DFT-HSE06 gives a gallium dangling bond back-bonded to three N atoms with an F atom added, near the interface of Si3N4 on GaN(1-100) (0.6 Å from interface 1 on the GaN side) (remark: one site in one model; a metastable level; a lower structure may be missing; the passivant also bonds to other atoms; involves a charge at which the stack's own anions bond to each other; the carrier is trapped on other atoms nearby; this method missed its lab check) a transition level above valence band of GaN (+2/+1) of 0.54 eV.

DFT-r2SCAN predicts that interstitial H near the SiO2/GaN(1-100) interface (d = 0.1 Å from interface 1 into a-SiO2, bonding: 1 O (q = +1), 1 Si (q = -1)) (remark: one site in one model; one charge is only metastable; the H stays a proton, with its electrons on the stack's own atoms; its depth differs with its charge; the same calculation in HSE06 missed its lab check) has a transition level above valence band of GaN (+1/0) of 2.82 eV.

DFT-HSE06 gives nitrogen vacancy (V_N) in the vicinity of the Al2SiO5/GaN(0001) interface (6.1 Å inside GaN from its N-polar (000-1) interface with Al2SiO5 (interface 2), bonded to 4 Ga) (remark: one site in one model; a metastable level; not converged with the cell's size; an unsure charge correction; this method missed its lab check) a transition level above valence band of GaN (+3/+2) of 1.05 eV, a transition level below conduction band of GaN (+3/+2) of 2.16 eV, a transition level above valence band of amorphous Al2SiO5 (+3/+2) of 2.00 eV and a transition level below conduction band of amorphous Al2SiO5 (+3/+2) of 3.72 eV.

HISS gives C on Ga's site near the interface of Al2O3 on GaN(0001) (1.3 Å into the GaN from interface 1, the Ga face, (0001), of GaN against Al2O3) (remark: one site in one model; a metastable level in HSE06; includes a wider rearrangement of the stack; the same calculation in HSE06 missed its lab check) a transition level above valence band of GaN (-1/-2) of 3.40 eV and a transition level above valence band of GaN (-2/-3) of 3.36 eV.

DFT-HSE06 gives Ga vacancy near the pseudomorphic Al0.5Ga0.5N/GaN(0001) interface (3.6 Å inside GaN from its Ga-polar (0001) interface with Al0.5Ga0.5N (interface 1), bonded to 4 N) (remark: one site in one model; a metastable level; a broken-symmetry spin state; this method missed its lab check) a transition level above valence band of GaN (+1/0) of 0.70 eV, a transition level below conduction band of GaN (+1/0) of 2.51 eV, a transition level above valence band of Al0.5Ga0.5N (+1/0) of 1.12 eV and a transition level below conduction band of Al0.5Ga0.5N (+1/0) of 3.03 eV.